r2SCAN predicts that La2Cu2As3O (#11) has a bulk resistivity times mean free path along the axis where the product is largest of 206 ×10⁻¹⁶ Ω m².